Simulation summary

ScNi₆C₂S₂ (Pm, No. 6); DFT (PBE) (remark: doubtful: it includes the strain energy of another functional's geometry); formation energy from the elements: -0.2 eV atom⁻¹
ilmenite-type MgSnO3 (R-3), Na substituting for Mg, 1 in 8; r2SCAN meta-GGA; total magnetization of the cell: 1 μ_B; maximum local spin moment: 0.094 μ_B
tetragonal ZnF₂, (110)-oriented surface, film 6.8 angstroms in thickness; PBE+D3(BJ); ionization potential (IP): 8.4 eV
SnSi2CGe2 (I-4m2), (100) surface, 3.7 Å film; r2SCAN meta-GGA (remark: doubtful: it includes the strain energy of another functional's geometry); specific surface energy: 0.6 J/m^2
Co₂PtPd (Pmmm, No. 47); DFT (PBE); average DOS within approximately ±0.2 eV of the Fermi level: 1.197 states/eV per atom; average v_F: 2.902 10⁵ m/s; spin polarization ratio near the Fermi energy: -70.67 %; Hill shear modulus: 94.68 GPa; E_Hill: 244.6 GPa; maximum local spin moment: 1.907 μ_B
zinc-blende SnC (F-43m, No. 216); DFT (PBEsol); calculated maximum bandgap in the neighbourhood of the Fermi energy: 0.815 eV; calculated energy separation between the highest filled and lowest empty states: 0.815 eV
InB5Al2N8 (I-4m2), neutral Al-on-B antisite (4-fold site), 32-atom cell, from the pure elements; DFT-LDA (remark: doubtful: it includes the strain energy of another functional's geometry); defect formation enthalpy ΔH_f: -1.6 eV
TiMo, (010) film, about 9 Å thick ({110} on the underlying cubic axes), with Cu for the outermost Ti; DFT (PBEsol); average DOS within approximately ±0.2 eV of the Fermi level: 1.075 states/eV per atom
Ti₂TaPd₃SiGe₂ (Pm, No. 6); r2SCAN meta-GGA; V/N: 15 Å³ per atom
CoRu₇Ge₄Si₄ (P1, No. 1), distant dopant pair; DFT-LDA; total magnetization of the cell: 1.997 μ_B; maximum local spin moment: 0.670 μ_B
HfZrTiN₃ (P3m1, No. 156), tungsten-on-zirconium substitution, 1 out of 4; DFT (PBEsol); lattice constant a: 3.116 Å; c-axis lattice parameter: 7.616 Å; mean distance between the dopant and its 6 nearest neighbours: 2.226 Å; ΔV/V (per-atom volumes): -1.558 %
zinc-blende HfC (F-43m, No. 216), (110)-oriented surface, film 8.9 angstroms in thickness; DFT (PBE) (remark: doubtful); vacuum work function: 3.1 eV [measured: HfC (Fm-3m): work function = 3.4 eV]